At the BEEF-vdW level, hexagonal Sb2Te (P-3m1) shows a D(E) averaged from about 0.2 eV below to about 0.2 eV above E_F of 0.058 states/eV per atom.
According to mBEEF, InPd3 (Pm-3m) (-1% uniaxial strain along [001]) has a D(E) averaged from about 0.2 eV below to about 0.2 eV above E_F of 0.779 states/eV per atom, an average Fermi velocity of 3.716 10⁵ m/s, an energy relative to the unstrained structure of -0.299 meV/atom and an applied uniaxial stress (σ > 0 for tension) of -0.386 GPa.